First-principles data

1. Sn4Se3Te (space group Cmmm), -1.2% biaxial strain in the (010) plane: DFT-r2SCAN a 8.532 Å, b-axis lattice constant 12.23 Å, c 4.266 Å, mass per unit volume 6.260 g/cm³, nearest-neighbor distance averaged over all atoms 2.995 Å, minimum first-shell distance around Se 2.948 Å
2. ordered Sr2Zn0.5Cd0.5Ge2OS6 (space group #81): DFT-HSE06 a 9.575 Å, c 6.239 Å, mass per unit volume 3.587 g/cm³, nearest-neighbor distance averaged over all atoms 2.236 Å
3. Sb2S2Se (space group #160): rev-vdW-DF2 a 3.960 Å, c 27.76 Å, mass per unit volume 5.111 g/cm³, nearest-neighbor distance averaged over all atoms 2.774 Å
4. TlSe-type InGaTe2 (space group I4/mcm): DFT-r2SCAN a 8.536 Å, c 6.785 Å, mass per unit volume 5.908 g/cm³, nearest-neighbor distance averaged over all atoms 2.838 Å, minimum first-shell distance around Te 2.653 Å, d_max from Te to its first coordination shell 2.653 Å
5. Ti6In2N (titanium indium nitride) (space group #123): DFT-r2SCAN a 4.173 Å, c 8.347 Å, mass per unit volume 6.065 g/cm³, nearest-neighbor distance averaged over all atoms 2.473 Å
6. LaNi2Ge (space group Cmcm), +0.8% biaxial strain in the (001) plane: DFT-r2SCAN a 4.114 Å, b-axis lattice constant 17.49 Å, c 4.007 Å, mass per unit volume 7.578 g/cm³, nearest-neighbor distance averaged over all atoms 2.556 Å, minimum first-shell distance around Ge 2.369 Å
7. Ni4TiZrHfAs3P (space group #6), (001) plane strained biaxially by -2%: DFT-r2SCAN a 6.142 Å, b-axis lattice constant 3.634 Å, c 7.243 Å, mass per unit volume 8.301 g/cm³, nearest-neighbor distance averaged over all atoms 2.400 Å, minimum first-shell distance around As 2.318 Å
8. MgZr3N (magnesium zirconium nitride) (space group #221): DFT-r2SCAN a 4.519 Å, mass per unit volume 5.616 g/cm³, nearest-neighbor distance averaged over all atoms 2.446 Å